Simulation summary

MoWTi2S2Se6 (Pmm2) by vdW-DF-cx (remark: doubtful: it includes the strain energy of another functional's geometry) => ΔH_mix relative to W3MoS2Se6 (Pmm2) and Ti3MoS2Se6 (Pmm2) 38.18 meV per atom